Simulation summary

At the r²SCAN + spin-orbit coupling level, rhombohedral Cu2SnCl6 (space group R-3) shows a r2SCAN gap with the coupling of 0.84 eV.
According to r²SCAN+rVV10, orthorhombic Cs2CuNbSe4 (space group Fddd) has a field gradient Vzz (Cs) of -2.01 ×10²¹ V/m², a field gradient's asymmetry (Cs) of 0.56, a quadrupole coupling size (Cs) of 0.166 MHz, a highest NQR line (Cs) of 0.034 MHz, a field gradient Vzz (Cu) of -1.20 ×10²¹ V/m² and a field gradient's asymmetry (Cu) of 0.42.
At the r²SCAN+rVV10 level, tetragonal K2CdGeSe4 (space group I-42m) shows an electron density of states mass of 0.47 m_e, an effective density of conduction states at 300 K of 8.1e+18 per cm³, a distance to the next conduction band of 2.09 eV, a hole mass of 1.1 m_e, a hole density of states mass of 3.4 m_e and an effective density of valence states at 300 K of 1.6e+20 per cm³.
At the r2SCAN level, monoclinic ordered RhSb0.5As0.5 (space group P21/m) shows a plasma frequency of 3.12 eV, a rms Fermi velocity of 3.72 ×10⁵ m/s, a resistivity times mean free path of 21.2 ×10⁻¹⁶ Ω m², a lowest plasma frequency of 2.66 eV, a highest plasma frequency of 3.55 eV and a resistivity times mean free path along best axis of 16.6 ×10⁻¹⁶ Ω m².
According to r²SCAN + spin-orbit coupling, monoclinic Ni3Pt2 (space group Pm) has a magnetic anisotropy constant of 1.36 MJ/m³, a magnetic anisotropy energy of 0.18 meV per magnetic atom, a magnetic anisotropy field of 5.9 T, a magnetic hardness parameter of 2.24, a bound on the energy product of 68 kJ/m³ and a spin magnetisation of 0.58 T.
According to r2SCAN, SrCoGe3 (space group I4mm) has a states at the Fermi level of 0.38 per eV per atom.
At the r²SCAN+rVV10 level, monoclinic Tl2Pu2HfSe6 (space group C2/m) shows a mean Bader basin volume (Tl) of 31.9 Å³, a mean Bader basin volume (Pu) of 21.5 Å³, a mean Bader basin volume (Hf) of 13.6 Å³ and a mean Bader basin volume (Se) of 34.4 Å³.
According to r2SCAN, cubic CeAgCd2 (space group Fm-3m) has a net moment of 0.00 μB/atom.
According to r2SCAN, NbMn4Ga (space group F-43m) has a net moment of 0.00 μB/atom.
According to r²SCAN+U, h-ErMnO3 has an energy of formation of -3.10 eV/atom.
According to r2SCAN, rhombohedral Y2MgZn16 (space group R3m) has a shear modulus of 59.8 GPa, a Young's modulus of 147 GPa, a Poisson ratio of 0.23, a density of 6.93 g/cm³, a hydrostatic bulk modulus of 90.8 GPa and a universal anisotropy index of 0.05.
According to r²SCAN+rVV10, orthorhombic SiC6N4H8F6 (space group Cmmm) has an energy of formation of -1.01 eV/atom.